We ran HSE06 on a Ge atom (bonded to 3 Si at 2.40 to 2.66 Å and 1 Ge at 2.45 Å; 2.1 Å from the defect's centre; 6.6 Å into the Si0.5Ge0.5 from the interface) at a Ge vacancy (charge -2; 7.8 Å into the Si0.5Ge0.5 from the interface) in a stack of Si₀.₅Ge₀.₅ grown pseudomorphically on Si(001) (remark: one small model of the interface) and found that its intrinsic-atomic-orbital (IAO) charge of Ge (ground state) is -0.15 e.